At the MVS level, rhombohedral Ti<sub>2</sub>GaN (R3m, No. 160) (on the lattice of Ti2AlN) shows an average DOS within approximately ±0.2 eV of the Fermi level of 0.437 states/eV per atom and a Fermi velocity averaged over the Fermi surface of 3.594 10⁵ m/s. At the DFT-PBEsol level, monoclinic In<sub>3</sub>GaTeSe<sub>2</sub>S (Pm, No. 6) (remark: doubtful: it relaxed to a cell whose proportions differ from the given one's by over 8%) shows a formation energy per atom of -0.41 eV atom⁻¹.